Calculated properties

* Co2AgAl2 (No. 160), neutral antisite Al on the Ag sublattice (Al_Ag), 35 atoms per supercell, pure elements as reference: r²SCAN+rVV10 (remark: doubtful: it includes the strain energy of another functional's geometry) defect formation enthalpy ΔHf -0.8 eV
* spinel CdIn2O4 (Fd-3m), neutral Ti interstitial, 28-atom cell, from the pure elements: HSE06 (remark: doubtful: it includes the strain energy of another functional's geometry) defect formation enthalpy ΔHf 1.7 eV
* Ac4CoCl5 (C2/m), neutral Ac vacancy (6-fold site), 30-atom cell, from the pure elements: r²SCAN+rVV10 (remark: doubtful: it includes the strain energy of another functional's geometry) defect formation enthalpy ΔHf 3.3 eV
* Cs2Li2HfSe4 (C222), neutral Li-on-Hf antisite, 36-atom cell, from the pure elements: BLYP (remark: doubtful: it includes the strain energy of another functional's geometry) defect formation enthalpy ΔHf 5.0 eV
* SnGe3SeTe3 (No. 6), neutral antisite Se on the Te sublattice (Se_Te) (site 1 of 3), 32 atoms per supercell, pure elements as reference: MACE-MPA-0 (machine-learned potential) defect formation enthalpy ΔHf -0.1 eV
* Ti4Co7Ge6 (No. 229), neutral antisite Ti on the Co sublattice (Ti_Co) (4-fold site), 34 atoms per supercell, pure elements as reference: PBEsol defect formation enthalpy ΔHf 1.4 eV
* Ca2NiTe4O10Cl2 (No. 2), neutral missing Cl atom (v_Cl), 38 atoms per supercell, pure elements as reference: r²SCAN defect formation enthalpy ΔHf 3.2 eV
* RbPt2Se3 (No. 166), neutral missing Rb atom (v_Rb), 24 atoms per supercell, pure elements as reference: PBEsol defect formation enthalpy ΔHf 2.8 eV
* LaPt4Zn (No. 216), neutral missing La atom (v_La), 24 atoms per supercell, pure elements as reference: GAM (remark: doubtful: it includes the strain energy of another functional's geometry) defect formation enthalpy ΔHf 5.0 eV
* La3Pd (No. 63), neutral missing La atom (v_La) (15-fold site), Pd-rich case, periodic cell with 24 atoms: PBEsol defect formation enthalpy ΔHf 1.7 eV
* Nb15In (No. 221), neutral missing Nb atom (v_Nb) (site 2 of 4), Nb-rich case, periodic cell with 32 atoms: SevenNet-0 (machine-learned potential) defect formation enthalpy ΔHf 2.5 eV
* InGa2AlSb4 (No. 82), neutral antisite Sb on the Al sublattice (Sb_Al), 32 atoms per supercell, pure elements as reference: r²SCAN defect formation enthalpy ΔHf 2.0 eV
* Bi2SSe2, neutral Se vacancy (3-fold site) in a sheet, 35-atom cell, from the pure elements: MACE-MPA-0 (machine-learned potential) defect formation enthalpy ΔHf 1.5 eV
* Mn4RhCo3 (No. 139), neutral antisite Co on the Rh sublattice (Co_Rh), 32 atoms per supercell, pure elements as reference: SOGGA (remark: doubtful: it includes the strain energy of another functional's geometry) defect formation enthalpy ΔHf 0.3 eV
* Ba2MgCu3As4 (No. 115), neutral missing As atom (v_As) (site 3 of 3), 30 atoms per supercell, pure elements as reference: HSE06 (remark: doubtful: it includes the strain energy of another functional's geometry) defect formation enthalpy ΔHf 3.0 eV
* Mg2Au9 (No. 2), neutral missing Mg atom (v_Mg), Mg-rich case, periodic cell with 33 atoms: r²SCAN+SOC (remark: doubtful: it includes the strain energy of another functional's geometry) defect formation enthalpy ΔHf 2.1 eV